DFT results

According to HISS, Zn on Hf's site near the interface of amorphous HfO2 on amorphous InGaZn4O7 (1.0 Å into the amorphous HfO2 from interface 2, at a site bonded to 7 O) (remark: one site in one model; involves a charge at which the stack's own anions bond to each other; not converged with the cell's size; the same calculation in HSE06 missed its lab check) has an ε(0/-2) − E_VBM, a-InGaZn4O7 of 2.35 eV.